Calculations on PCl3 (P63) (pressurized to 1 GPa) with PBEsol+D3(BJ) yield a volume of 23.9 Å³/atom. With GFN1-xTB (tight binding), we obtain for InAl2PAs2 (I-4m2) a volume of 23.3 Å³/atom. With PBEsol+DMFT, we obtain for CaTi2Ir2 (I4/mmm) a largest lasting moment of a d shell in the paramagnet of 0.139 μB, a largest instantaneous moment of a d shell of 1.589 μB and a mass enhancement of the quasiparticles of 1.113. Calculations on BaPt2Ni (R-3m) with HSE yield a computed band gap of 0.00 eV. Calculations on Mn2NiAl3 (P4/mmm) with PBEsol+SOC yield a density of states within about 0.2 eV of the Fermi level of 0.494 states/eV per atom, a largest spin moment on one atom of 2.134 μB and a largest orbital moment on one atom, in size of 0.029 μB. Calculations on 1T-SnSSe with LDA yield a volume of 23.0 Å³/atom. Calculations on AuNCO (Cmcm) (at the lattice parameters of AgNCO) with r²SCAN+D3(BJ) yield a mean distance to the nearest neighbour of 1.407 Å and a mean distance from the Au site to its 2 nearest neighbours of 2.042 Å. Calculations on Sn4PbSi3 (R3m) with HSE (remark: without LO-TO splitting) yield a top optical phonon of 449 cm-1. Calculations on Ta2GeSi3 (P4/nmm) with GGA-PBEsol yield a lowest optical phonon at the zone centre (negative if imaginary) of 114.5 cm⁻¹, a resistivity from phonons at 300 K (in the basal plane) of 9.323 μΩ cm, a resistivity from phonons at 300 K (along c) of 13.13 μΩ cm, an electron-phonon coupling constant λ of 0.275 and an electrons' mean free path at 300 K of 13.44 nm. Measurements on TaGe0.5Si1.5 (alloy, P6222) find a resistivity of 73 μΩ cm (298 K). With r²SCAN+D3(BJ), we obtain for Sn2HfGeN4 (Cm) a hole mass (harmonic mean over directions) of 0.511 m_e. With r²SCAN, we obtain for Ti2Co (I4/mcm) (at the lattice parameters of Zr2Co) a computed band gap of 0.00 eV. Experiment gives unstrained Ti2Co (Fd-3m) a band gap of 0 eV (a metal, no gap). With GGA-PBEsol, we obtain for TaO2 (P42/mnm) (on the lattice of VO2) (remark: without LO-TO splitting) a top optical phonon of 975 cm-1. Calculations on PtSi2 (Pnnm) with TPSS yield a volume of 15.9 Å³/atom. With SG4, we obtain for SnPb4SeTe4 (C2/m) (uniaxial strain ε = +2% along [001]) an energy relative to the unstrained cell of 1.573 meV/atom and a uniaxial stress, positive in tension of 0.815 GPa. Calculations on LiAg2Al3O6 (C2/m) with r²SCAN yield a lowest optical phonon at the zone centre (negative if imaginary) of 101.9 cm⁻¹, a mean electronic relative permittivity of 4.214 and a long-wavelength refractive index (mean over directions) of 2.053. Calculations on Na2ThAs2 (P-3m1) with r²SCAN yield a mean electron mass of 0.63 m_e. With LDA, we obtain for TaMo5 (Cmmm) (+2% biaxial strain in (001), no Poisson relaxation) a density of states within about 0.2 eV of the Fermi level of 0.534 states/eV per atom. With optB86b-vdW, we obtain for Sn2Pb3SeTe4 (R3m) a computed smallest direct gap of 0.446 eV. Calculations on Al2BAs3 (P3m1) (uniaxial strain ε = +0.5% along [0001]) with r²SCAN yield a lattice constant a of 3.809 Å, a lattice constant c of 9.527 Å, a density of 4.015 g/cm³, a mean distance to the nearest neighbour of 2.272 Å, a shortest distance from B to its first shell of neighbours of 2.083 Å and a longest distance from B to its first shell of neighbours of 2.296 Å. With HSE, we obtain for NaLi2Zr3Rh3Sn3 (Imm2) (at 12 GPa) a lattice constant a of 4.461 Å, a lattice constant b of 13.38 Å, a lattice constant c of 6.318 Å, a density of 8.589 g/cm³, a mean distance to the nearest neighbour of 2.706 Å and a shortest distance from Na to its first shell of neighbours of 2.747 Å. Calculations on Sr2Pd2Mn2SiGe3 (C2) with HSE yield a computed band gap of 0.00 eV. Calculations on stannite Ag2CdSnS4 (at the lattice parameters of Ag2ZnSnS4) with LDA yield a computed smallest direct gap of 0.188 eV. With r²SCAN, we obtain for Pd4Se (P-421c) (-3% isotropic strain within the (001) plane) a volume of 15.6 Å³/atom. Calculations on SrAgIn2 (R3m) with optB88-vdW yield a volume of 28.7 Å³/atom. With PET-OMAD-S (machine-learned potential), we obtain for SnHfO3 (R3m) (remark: without LO-TO splitting) a top optical phonon of 582 cm-1. Calculations on Na2MgH4 (I4/mmm) with HSE (remark: doubtful) yield a mean electron mass of 0.57 m_e. Calculations on CsLi2As (R-3m) with LDA (VWN) yield a computed band gap of 0.36 eV. Calculations on Cd3MgSe4 (I-42m) with WC yield an energy of formation of -0.73 eV/atom. With PBEsol+U, we obtain for TiSiO4 (I-4) (+2% isotropic strain within the (001) plane) a computed smallest direct gap of 4.378 eV. Calculations on LiF2 (P-1) with HSEsol yield a computed band gap of 4.38 eV. With SevenNet-0 (machine-learned potential), we obtain for ScFe2In (Fm-3m) an energy of formation of -0.05 eV/atom. Calculations on FeSi-type RuGe (uniaxial strain ε = -0.5% along [110]) with GGA-PBEsol yield a volume of 14.1 Å³/atom.